[r²SCAN+SOC] monoclinic digallium triselenide, free carriers (electrons): (PF/τ)_max (300 K, abs(S) ≥ 100 μV/K) = 1.7 ×10¹⁰ W/(m K² s), (PF/τ)_max (600 K, abs(S) ≥ 100 μV/K) = 19 ×10¹⁰ W/(m K² s)
[HSE06+SOC] Sr2V2O7 in C2/m, holes: highest power factor normalised by the relaxation time at 300 K = 8.4 ×10¹⁰ W/(m K² s), highest power factor normalised by the relaxation time at 600 K = 15 ×10¹⁰ W/(m K² s), highest power factor normalised by the relaxation time at 900 K = 15 ×10¹⁰ W/(m K² s)